{"formula": "Al4O18Si5Zn2", "sg": "Cccm, No. 66", "xc": "r2SCAN", "shear modulus [GPa]": 47, "Young's modulus E [GPa]": 128}